the Si–N scission of a water-solvated silicon nitride cluster (Si(NH$_2$)$_2$F-NHSiH$_3$) by HF in combination with the H$_3$O⁺ cation (3 further explicit waters, etchant at 1 mol/L, its parts already together, an alternative to the lowest path found, associative path) was studied in r2SCAN-D4/SMD//B3LYP-D4 (remark: this method missed its lab check; ωB97M-V's Si-N barriers are far below those from measured etch rates), where its Gibbs free energy of activation ΔG‡ at 25 °C for the greatest climb from the reactants or any previously reached minimum equals 26.8 kJ/mol.
Within PBE0-D3(BJ)/SMD//B3LYP-D4, the aqueous cleavage of the Ge-O bond of Ge(OH)2F-OGe(OH)3 (a cluster model of GeO2) by HCl (3 further explicit waters, etchant at 1 mol/L, its parts already together, associative path) (remark: this method missed its lab check) is found to have a Gibbs free energy of activation ΔG‡ at 25 °C for the greatest climb from the reactants or any previously reached minimum of 28.8 kJ/mol and a decadic logarithm of the Eyring–Polanyi rate per bond in s⁻¹ at 25 °C with the pre-formed etchant complex at 1 mol dm⁻³ of 7.7.
Within PBE0-D3(BJ)/SMD//B3LYP-D4, the aqueous etch step in which water breaks the Ge-H bond of SiGe (modeled as the cluster Ge(SiH$_3$)$_2$(OH)-H) (3 further explicit waters, in pure water, direct path with no adduct) (remark: this method missed its lab check; ωB97M-V's barriers for Ge and SiGe are far above those from measured etch rates) is found to have a Gibbs free energy of activation ΔG‡ at 25 °C for the greatest climb from the reactants or any previously reached minimum of 151.3 kJ/mol and a lg(k/s⁻¹) per bond from Eyring theory in pure H2O at 25 °C of -13.7.
the aqueous cleavage of the Si-O bond of SiF3-OSiH3 (a cluster model of SiO2) by water (helped by H2SO4) (3 further explicit waters, etchant at 1 mol/L, its parts already together, associative path) was studied in LC-ωPBE-D3(BJ)/SMD//B3LYP-D4 (remark: this method missed its lab check), where its Gibbs free energy of activation ΔG‡ at 25 °C for the greatest climb from the reactants or any previously reached minimum equals 49.2 kJ/mol and its decadic logarithm of the Eyring–Polanyi rate per bond in s⁻¹ at 25 °C with the pre-formed etchant complex at 1 mol dm⁻³ equals 4.2.
Within r2SCAN-D4/SMD//B3LYP-D4, Si-N bond breaking in silicon nitride (modeled by the cluster Si(OH)$_3$-N(SiH$_3$)$_2$) by an aqueous etchant of HF plus H$_3$PO$_4$ (3 further explicit waters, etchant at 1 mol/L, its parts already together, an alternative to the lowest path found, associative path) (remark: this method missed its lab check; ωB97M-V's Si-N barriers are far below those from measured etch rates) is found to have a Gibbs free energy of activation ΔG‡ at 25 °C for the greatest climb from the reactants or any previously reached minimum of 58.8 kJ/mol.
Within r2SCAN-D4/SMD//B3LYP-D4, the cleavage of the Si–N bond of the silicon nitride cluster model Si(NH$_2$)$_3$-NHSiF$_3$ by HF in aqueous solution (3 further explicit waters, etchant at 1 mol/L, an alternative to the lowest path found, associative path) (remark: this method missed its lab check; ωB97M-V's Si-N barriers are far below those from measured etch rates) is found to have a Gibbs free energy of activation ΔG‡ at 25 °C for the greatest climb from the reactants or any previously reached minimum of 85.5 kJ/mol.
Within r2SCAN-D4/SMD//B3LYP-D4, In-O cleavage by H$_3$PO$_4$(aq) in a model of In silicate (cluster: [In(OH)$_3$-OSi(OH)$_3$]⁻) (3 further explicit waters, etchant at 1 mol/L, a path on which the metal first binds the new group) (remark: this method missed its lab check; the metal has fewer neighbors than in many solids, so may react far more easily than its film; the metal may hold too few waters; ωB97M-V's barriers on metals are below measured ones; forms with a further bridge, which can be much lower, were left out) is found to have a ΔG‡(25 °C, largest rise from reactants or any earlier minimum, incl. off-path) of 37.4 kJ/mol and a log10(k$_{Eyring}$/s⁻¹) per bond at 25 °C with 1 mol/L etchant of 6.2.
Within ωB97M-V/C-PCM//B3LYP-D4, the Si–N scission of a water-solvated silicon nitride cluster (Si(NH$_2$)$_3$-NHSiH$_3$) by H$_3$PO$_4$ in combination with the H$_3$O⁺ cation (3 further explicit waters, etchant at 1 mol/L, its parts already together, associative path) (remark: this method missed its lab check; probably overstates the barrier, as another protonated group would leave first; ωB97M-V's Si-N barriers are far below those from measured etch rates) is found to have a Gibbs free energy of activation ΔG‡ at 25 °C for the greatest climb from the reactants or any previously reached minimum of 32.8 kJ/mol and a decadic logarithm of the Eyring–Polanyi rate per bond in s⁻¹ at 25 °C with the pre-formed etchant complex at 1 mol dm⁻³ of 7.1.
Within LC-ωPBE-D3(BJ)/SMD//B3LYP-D4, the aqueous-phase H$_3$O⁺-promoted hydrolysis of the Si–O linkage in a Si(NH$_2$)(OH)$_2$-OSiH$_3$ cluster representing silicon oxynitride (3 further explicit waters, etchant at 1 mol/L, an alternative to the lowest path found, associative path) (remark: this method missed its lab check) is found to have a Gibbs free energy of activation ΔG‡ at 25 °C for the greatest climb from the reactants or any previously reached minimum of 38.4 kJ/mol.
Within LC-ωPBE-D3(BJ)/SMD//B3LYP-D4, OH⁻ attack on an In(OH)$_2$(H$_2$O)-PH$_2$ cluster representing InP with In–P bond rupture in aqueous medium (3 further explicit waters, etchant at 1 mol/L, an alternative to the lowest path found, hydrolysis) (remark: this method missed its lab check; the metal has fewer neighbors than in many solids, so may react far more easily than its film; the metal may hold too few waters; ωB97M-V's barriers on metals are below measured ones) is found to have a Gibbs free energy of activation ΔG‡ at 25 °C for the greatest climb from the reactants or any previously reached minimum of 103.1 kJ/mol.
Within r2SCAN-D4/SMD//B3LYP-D4, Si-O bond breaking by H2O in the water-solvated Si(OH)$_3$-OSi(OH)$_3$ cluster model of SiO$_2$ (1 further explicit water, in pure water, associative path) (remark: this method missed its lab check) is found to have a Gibbs free energy of activation ΔG‡ at 25 °C for the greatest climb from the reactants or any previously reached minimum of 98.4 kJ/mol and a lg(k/s⁻¹) per bond from Eyring theory in pure H2O at 25 °C of -4.5.
the aqueous cleavage of the B-O bond of B(OH)2-OSi(OH)3 (a cluster model of borosilicate glass) by HF with HCl (3 further explicit waters, etchant at 1 mol/L, its parts already together, an alternative to the lowest path found, associative path) was studied in ωB97M-V/C-PCM//B3LYP-D4 (remark: this method missed its lab check), where its Gibbs free energy of activation ΔG‡ at 25 °C for the greatest climb from the reactants or any previously reached minimum equals 47.2 kJ/mol.